With SevenNet-l3i5 (machine-learned potential), we obtain for NiTi2 in Fm-3m (remark: without LO-TO splitting) a top optical phonon of 207 cm⁻¹.